Calculated properties

RbLuCuS₃ [Cmcm, no. 63] by r2SCAN => states at the Fermi level 0.55 per eV per atom
La₂RhIrAl₄ [Amm2, no. 38] by r2SCAN => states at the Fermi level 0.63 per eV per atom
Cr3Al8 [C2/m] by r2SCAN => states at the Fermi level 0.37 per eV per atom
Sc₂V₄Cu₃C₃ [C2/c, no. 15] by r2SCAN => states at the Fermi level 0.76 per eV per atom